Calculated properties

r²SCAN predicts that Zr₄InC₂S [#187] has an electrons per atom (filled shells, C 2p) of 3.3, a band centre from the Fermi level (filled shells, C 2p) of -3.33 eV, an electrons per atom (filled shells, S 3p) of 4.6 and a band centre from the Fermi level (filled shells, S 3p) of -5.06 eV.
r²SCAN predicts that Pr₃Ag₄Sn₄ [#71] has an electrons per atom (filled shells, Sn 5p) of 3.1 and a band centre from the Fermi level (filled shells, Sn 5p) of -2.30 eV.
r²SCAN gives BaCu₅Al₂ [#71] an electrons per atom (filled shells, Ba 5p) of 6.0, a band centre from the Fermi level (filled shells, Ba 5p) of -13.13 eV, an electrons per atom (filled shells, Cu 3d) of 9.8, a band centre from the Fermi level (filled shells, Cu 3d) of -3.07 eV, an electrons per atom (filled shells, Al 3p) of 2.7 and a band centre from the Fermi level (filled shells, Al 3p) of -2.62 eV.
r2SCAN+rVV10 gives RbAgMgS₂ [#67] an electrons per atom (filled shells, Rb 4p) of 6.0, a band centre from the valence band top (filled shells, Rb 4p) of -10.83 eV, an electrons per atom (filled shells, Ag 4d) of 9.8, a band centre from the valence band top (filled shells, Ag 4d) of -3.65 eV, an electrons per atom (filled shells, S 3p) of 5.2 and a band centre from the valence band top (filled shells, S 3p) of -2.10 eV.
r2SCAN+rVV10 predicts that KBi₂Cl₈ [#65] has an electrons per atom (filled shells, K 3p) of 6.0, a band centre from the Fermi level (filled shells, K 3p) of -12.92 eV, an electrons per atom (filled shells, Bi 6s) of 2.0, a band centre from the Fermi level (filled shells, Bi 6s) of -9.91 eV, an electrons per atom (filled shells, Bi 6p) of 1.8 and an electrons per atom (filled shells, Cl 3p) of 5.4.
r²SCAN gives Ag₁₄AlSn [#38] an electrons per atom (filled shells, Sn 5p) of 3.1 and a band centre from the Fermi level (filled shells, Sn 5p) of -3.81 eV.
r2SCAN+rVV10 predicts that C26H18Br2Cl2CuN4O6S2 [P-1] has an electrons per atom (filled shells, N 2p) of 3.5, a band centre from the valence band top (filled shells, N 2p) of -5.81 eV, an electrons per atom (filled shells, H 1s) of 0.7, a band centre from the valence band top (filled shells, H 1s) of -6.58 eV, an electrons per atom (filled shells, Cu 3d) of 9.3 and a band centre from the valence band top (filled shells, Cu 3d) of -2.74 eV.
r²SCAN predicts that CaFe2O4-type strontium yttrium oxide has an electrons per atom (filled shells, Y 4d) of 1.2, a band centre from the valence band top (filled shells, Y 4d) of -1.95 eV, an electrons per atom (filled shells, O 2p) of 5.0 and a band centre from the valence band top (filled shells, O 2p) of -1.36 eV.
r²SCAN predicts that Y2Au3Zn4Al [P-4m2] has an electrons per atom (filled shells, Al 3p) of 2.9 and a band centre from the Fermi level (filled shells, Al 3p) of -3.24 eV.
r²SCAN predicts that BaPt₂InSn [#129] has an electrons per atom (filled shells, Ba 5p) of 6.0, a band centre from the Fermi level (filled shells, Ba 5p) of -13.46 eV, an electrons per atom (filled shells, Pt 5d) of 9.2, a band centre from the Fermi level (filled shells, Pt 5d) of -3.05 eV, an electrons per atom (filled shells, In 5s) of 1.4 and a band centre from the Fermi level (filled shells, In 5s) of -5.69 eV.
r²SCAN gives LaCoN₃ [#2] an electrons per atom (filled shells, La 5d) of 1.5, a band centre from the valence band top (filled shells, La 5d) of -3.48 eV, an electrons per atom (filled shells, La 4f) of 0.2, a band centre from the valence band top (filled shells, La 4f) of -2.14 eV, an electrons per atom (filled shells, Co 3d) of 7.5 and a band centre from the valence band top (filled shells, Co 3d) of -2.03 eV.
r²SCAN gives CaAg₂In₃ [#71] an electrons per atom (filled shells, Ag 4d) of 9.8, a band centre from the Fermi level (filled shells, Ag 4d) of -5.21 eV, an electrons per atom (filled shells, In 5s) of 1.3, a band centre from the Fermi level (filled shells, In 5s) of -5.36 eV, an electrons per atom (filled shells, In 5p) of 2.3 and a band centre from the Fermi level (filled shells, In 5p) of -2.76 eV.
r2SCAN+rVV10 gives PtAuBi₄ [#14] an electrons per atom (filled shells, Bi 6p) of 3.2 and a band centre from the Fermi level (filled shells, Bi 6p) of -3.07 eV.
r²SCAN predicts that Ba₂MgPt₄In₃ [#115] has an electrons per atom (filled shells, In 5p) of 2.3 and a band centre from the Fermi level (filled shells, In 5p) of -2.98 eV.
r2SCAN+rVV10 predicts that Na₄EuSi₂Se₆ [#5] has an electrons per atom (filled shells, Eu 5d) of 1.3, an electrons per atom (filled shells, Eu 4f) of 7.0, a band centre from the valence band top (filled shells, Eu 4f) of -0.05 eV, an electrons per atom (filled shells, Si 3p) of 2.4, an electrons per atom (filled shells, Se 4p) of 4.8 and a band centre from the valence band top (filled shells, Se 4p) of -3.85 eV.
r²SCAN predicts that V₃W [#63] has an electrons per atom (filled shells, V 3d) of 3.9, a band centre from the Fermi level (filled shells, V 3d) of -1.50 eV, an electrons per atom (filled shells, W 5d) of 5.1 and a band centre from the Fermi level (filled shells, W 5d) of -2.19 eV.
r2SCAN+U gives NiFeCrO₄ [#4] an electrons per atom (filled shells, Ni 3d) of 8.1, a band centre from the valence band top (filled shells, Ni 3d) of -3.54 eV, an electrons per atom (filled shells, Fe 3d) of 5.6, a band centre from the valence band top (filled shells, Fe 3d) of -6.20 eV, an electrons per atom (filled shells, Cr 3d) of 4.1 and a band centre from the valence band top (filled shells, Cr 3d) of -2.22 eV.
r²SCAN gives CrFe₂AlB₄ [#47] an electrons per atom (filled shells, Cr 3d) of 5.1, a band centre from the Fermi level (filled shells, Cr 3d) of -3.04 eV, an electrons per atom (filled shells, Fe 3d) of 6.9, a band centre from the Fermi level (filled shells, Fe 3d) of -2.70 eV, an electrons per atom (filled shells, Al 3p) of 2.2 and a band centre from the Fermi level (filled shells, Al 3p) of -4.84 eV.
r²SCAN gives LaY₂Pd₂Al₇ [#166] an electrons per atom (filled shells, Pd 4d) of 9.3, a band centre from the Fermi level (filled shells, Pd 4d) of -3.57 eV, an electrons per atom (filled shells, Al 3p) of 2.2 and a band centre from the Fermi level (filled shells, Al 3p) of -3.05 eV.
r²SCAN predicts that CuSn₂ [#140] has an electrons per atom (filled shells, Cu 3d) of 9.7, a band centre from the Fermi level (filled shells, Cu 3d) of -3.46 eV, an electrons per atom (filled shells, Sn 5s) of 1.7, a band centre from the Fermi level (filled shells, Sn 5s) of -6.80 eV, an electrons per atom (filled shells, Sn 5p) of 2.5 and a band centre from the Fermi level (filled shells, Sn 5p) of -3.72 eV.
r²SCAN gives LaIr₃Ga₂ [#191] an electrons per atom (filled shells, La 5d) of 2.0, a band centre from the Fermi level (filled shells, La 5d) of -2.85 eV, an electrons per atom (filled shells, La 4f) of 0.2, a band centre from the Fermi level (filled shells, La 4f) of -1.90 eV, an electrons per atom (filled shells, Ir 5d) of 8.0 and a band centre from the Fermi level (filled shells, Ir 5d) of -2.60 eV.
r2SCAN+rVV10 predicts that Hg₃TeS₂F₆ [#164] has an electrons per atom (filled shells, S 3p) of 4.7, a band centre from the valence band top (filled shells, S 3p) of -3.44 eV, an electrons per atom (filled shells, F 2p) of 5.7 and a band centre from the valence band top (filled shells, F 2p) of -4.06 eV.
r²SCAN gives CsCl-type TaRu an electrons per atom (filled shells, Ta 5d) of 3.8, a band centre from the Fermi level (filled shells, Ta 5d) of -3.67 eV, an electrons per atom (filled shells, Ru 4d) of 7.3 and a band centre from the Fermi level (filled shells, Ru 4d) of -3.68 eV.
r²SCAN gives ordered Ba₁.₅Sr₀.₅Sn [#72] an electrons per atom (filled shells, Ba 5p) of 6.0, a band centre from the valence band top (filled shells, Ba 5p) of -14.46 eV, an electrons per atom (filled shells, Sn 5s) of 1.7, a band centre from the valence band top (filled shells, Sn 5s) of -6.48 eV, an electrons per atom (filled shells, Sn 5p) of 4.4 and a band centre from the valence band top (filled shells, Sn 5p) of -1.08 eV.